First-principles data

Q: What does rev-vdW-DF2//r2SCAN+rVV10 give for the reaction [C2H5O]* + Hf(NEtMe)4 → NEtMe* + [C2H5O]Hf(NEtMe)3 (Hf(NEtMe)4 = tetrakis(ethylmethylamido)hafnium) at a full inhibitor layer of ethanol (bound by EtOH → C2H5O* + ½ H2; 5.7 per nm²) on pristine Ru(0001) (1.57 nm² cell) (remark: not checked against measurements; the separated products may be too high)?
A: The reaction energy (from the separated reactants to the separated products) is 0.51 eV.